Simulation summary

Compound, Case, Theory, Remark, Calculated average energy of the lowest minority-spin dopant band in the gap above the VB edge [eV], Calculated lower edge of the lowest minority-spin in-gap impurity band relative to the VBM [eV], "Calculated EIB,top − E_VBM for the lowest minority-spin in-gap impurity band [eV]", Degree of occupation of the lowest minority-spin impurity band in the forbidden gap [%], Share on C of the lowest minority-spin impurity band in the gap [%], Weight of the lowest minority-spin in-gap impurity band on the atoms neighboring C [%]
"C-doped AlN (P63mc, 2.78% of Al sites substituted, 1.3×10²¹ cm⁻³)", "periodic array of neutral dopants, at the undoped r2SCAN lattice, site symmetry m, no spin-orbit coupling", TASK on r2SCAN geometries, not checked against measurements, 0.96, 0.88, 1.02, 100, 0.0, 70